{"compound": "clean (110) surface of tungsten", "system": "reaction [C2H3O2]* + HfCpCl3 → Cl* + [C2H3O2]Hf(C5H5)Cl2* (HfCpCl3 = trichloro(cyclopentadienyl)hafnium) at a full inhibitor layer of acetic acid (bound by AcOH → C2H3O2* + ½ H2; 7.4 per nm²), 1.48 nm² surface unit cell, gas-phase pressure of 10 Pa", "method": "transition-state theory on optB88-vdW//r²SCAN+rVV10", "remark": "not checked against measurements; from a constrained structure, not a true saddle; the final products' energy is unknown; with estimated vibrations", "log10 of the net rate per site in s⁻¹, ignoring competing reactions (150 °C)": -50.7, "log10 of the net rate per site in s⁻¹, ignoring competing reactions (250 °C)": -41.3, "log10 of the net rate per site in s⁻¹, ignoring competing reactions (350 °C)": -34.9}
{"compound": "breaking of the boron–oxygen bond of B(OH)F–OSi(OH)₃, a molecular model of borosilicate glass, by HF together with the H₃O⁺ ion in water", "system": "extra explicit H2O: 3, etchant: 1 mol/L, preassociated, mechanism: associative", "method": "PBE0-D3(BJ)/SMD//B3LYP-D4", "remark": "this method missed its lab check; the change with temperature is unreliable; rough, as its top isn't a saddle", "log10 of the Eyring rate per bond in s⁻¹ (80 °C, 1 mol/L of preassociated etchant)": 6.2}
{"compound": "diiridium phosphide (Ir₂P)", "space_group": "Fm3̄m, No. 225", "system": "Fuchs–Sondheimer p = 0, no grain-boundary scattering, averaged over orientations", "method": "PBEsol + a Boltzmann size-effect model", "remark": "not checked against measurements; its bulk resistivity comes from a calculation that missed its lab check; the lattice has imaginary phonons at 295 K in one or more functionals", "square-wire resistivity at 295 K (5 nm wide) [μΩ cm]": 22.2, "square-wire resistivity at 295 K (10 nm wide) [μΩ cm]": 13.2, "square-wire resistivity at 295 K (20 nm wide) [μΩ cm]": 8.62, "square-wire resistivity at 295 K (50 nm wide) [μΩ cm]": 5.85}
{"compound": "beta-Ga2O3", "space_group": "C2/m", "system": "C on O's site, charge +1, spin 1/2, on the O site with 3 Ga at a mean 1.87 Å, about Cs symmetry, nucleus: Ga with 5 O at 1.90 to 2.07 Å, 2.99 Å from the atom with the most spin", "method": "HSE06 hybrid DFT", "remark": "this charge is never the stable one; the isotropic part lacks core polarization", "isotropic ⁶⁹Ga hyperfine coupling a [MHz]": 30.9, "axial ⁶⁹Ga hyperfine coupling b (A∥ = a + 2b) [MHz]": 1.96}
{"compound": "isolated slab with 6 metal-atom layers built from bulk P21/c HfO₂ in the (010) orientation", "system": "HF coverage of 2 per 26 Å² on each side", "method": "HSE06 on r²SCAN+rVV10 geometries", "remark": "this method missed its lab check; sensitive to the arrangement of H; the k-mesh can miss a band edge", "ionisation energy (from the bulk band edge, mean of both faces) [eV]": 8.34}
{"compound": "gaseous GaClI2", "system": "name: chlorodiiodogallium", "method": "ωB97M-V//ωB97X-D3(BJ)", "remark": "not checked against measurements", "adiabatic ionization energy [eV]": 9.61, "adiabatic electron affinity [eV]": 2.10}
{"compound": "a-In-Zn-O (cation ratio In:Zn = 1:1)", "system": "O atom (bonded to 1 In and 2 Zn at 1.90 to 2.16 Å), pristine structure from quench run 4", "method": "HSE06 on r²SCAN geometries", "remark": "such values missed their lab check; a learned potential made the glass", "quadrupole coupling C_Q of ¹⁷O [MHz]": -2.92}
{"compound": "amorphous In-Ga-Zn-O (In:Ga:Zn = 1:1:2)", "system": "Zn atom (neighbours O at 1.87, 1.96 and 1.99 Å; nearest metal Zn at 2.73 Å; 4.22 Å from the defect) at an O vacancy holding one H (charge 0; as H on metal; the missing O was bonded to 1 Ga and 2 Zn; nearest metals Ga at 1.8 Å, Zn at 2.1 Å, Zn at 2.7 Å, Zn at 2.8 Å and Zn at 3.7 Å)", "method": "r2SCAN meta-GGA", "remark": "not checked against measurements; a learned potential made the glass; it may ionize in a larger cell; the isotropic part lacks core polarization; this form is never the stable one in HSE06", "isotropic ⁶⁷Zn hyperfine coupling [MHz]": 114, "principal ⁶⁷Zn hyperfine value (smallest in size) [MHz]": 105, "principal ⁶⁷Zn hyperfine value (middle in size) [MHz]": 110, "principal ⁶⁷Zn hyperfine value (largest in size) [MHz]": 126}
{"compound": "gaseous GeClBr⁺", "system": "doublet, cation of: bromochlorogermylene", "method": "ωB97X-D3(BJ)", "Hirshfeld charge on the Ge atom [e]": 0.70, "Hirshfeld charge on the Cl atom [e]": 0.10, "Hirshfeld charge on the Br atom [e]": 0.20, "Hirshfeld spin population on the Ge atom": 0.53, "Hirshfeld spin population on the Cl atom": 0.19, "Hirshfeld spin population on the Br atom": 0.27}
{"compound": "titanium disilicide (TiSi₂)", "space_group": "Fddd, No. 70", "system": "freestanding 0.5 nm (111) film, thickness of 8 atomic layers, both outermost layers Si, each 0.28 Å from the subsurface Si layer as cut, lattice parameters ordered a < b < c", "method": "r2SCAN meta-GGA", "remark": "this method missed its lab check on elements' work functions; partly reconstructed from the ideal cut", "work function [eV]": 4.75}
{"compound": "reaction [Ru(C₂H₈N₂)(H₂O)₄]³⁺ ⇌ [Ru(C₂H₈N₂)(OH)(H₂O)₃]²⁺ + H⁺ in aqueous solution", "system": "ligand, in any protonation state: ethylenediamine", "method": "ωB97M-V/C-PCM//B3LYP-D4 with no outer waters and a literature proton hydration energy", "remark": "the same calculation in ωB97M-V/SMD missed its lab check", "pKa at 25 °C": -11.0}
{"compound": "gas-phase reaction HfCp2Cl2 + HOSiH2OSiH2OH → Hf(OSiH2OSiH2OH)Cp2Cl + HCl", "system": "second reactant: a molecular model of a pair of neighbouring silanols; surface modeled: silica", "method": "ωB97X-D3(BJ)", "Hf-Cl distance (reacting bond in the first reactant) [Å]": 2.41, "Hf-Cl Mayer bond order (reacting bond in the first reactant)": 1.03, "Hirshfeld charge on the Hf in the first reactant [e]": 0.51, "H-O distance (shorter reacting bond in the second reactant) [Å]": 0.96, "H-O Mayer bond order (shorter reacting bond in the second reactant)": 0.94, "H-O distance (longer reacting bond in the second reactant) [Å]": 0.97}
{"compound": "an isolated pair of neutral He and Tl atoms", "system": "lowest electronic state found, head-on collision, by centre-of-mass energy", "method": "scalar-relativistic PBE0", "remark": "not checked against measurements; lacks spin-orbit coupling, which matters here", "distance of closest approach (at 1 eV) [Å]": 1.898, "distance of closest approach (at 3 eV) [Å]": 1.584, "distance of closest approach (at 10 eV) [Å]": 1.253, "distance of closest approach (at 30 eV) [Å]": 0.976, "distance of closest approach (at 100 eV) [Å]": 0.700}
{"compound": "FeB-type hafnium monosilicide", "method": "RPBE + Boltzmann transport", "remark": "the same calculation in r2SCAN missed its lab check", "electron mean free path at 295 K, as ρλ over the phonon-limited resistivity (along a) [nm]": 15.6, "electron mean free path at 295 K, as ρλ over the phonon-limited resistivity (along b) [nm]": 15.2, "electron mean free path at 295 K, as ρλ over the phonon-limited resistivity (along c) [nm]": 16.3, "current-weighted electron mean free path at 295 K (along a) [nm]": 16.6, "current-weighted electron mean free path at 295 K (along b) [nm]": 16.3, "current-weighted electron mean free path at 295 K (along c) [nm]": 17.3}
{"compound": "wurtzite Ga₀.₇₅Sc₀.₂₅N:O with 6.25% anion-site substitution and 2.08% of cation sites vacant for charge compensation", "system": "fully relaxed, single Ga₃₅Sc₁₂N₄₅O₃ SQS", "method": "r²SCAN+rVV10", "volume per cation site [Å³]": 23.99, "c/a ratio": 1.589, "mean internal parameter u": 0.3844}
{"compound": "an isolated pair of neutral Ir atoms", "system": "lowest electronic state found, the interaction energy over the bare nuclei's repulsion", "method": "scalar-relativistic r²SCAN", "remark": "not checked against measurements; lacks spin-orbit coupling, which matters here", "screening function (1.1 Å apart)": 0.00239, "screening function (1.2 Å apart)": 0.00157, "screening function (1.3 Å apart)": 0.00101, "screening function (1.4 Å apart)": 0.000628, "screening function (1.5 Å apart)": 0.000371, "screening function (1.6 Å apart)": 0.000200}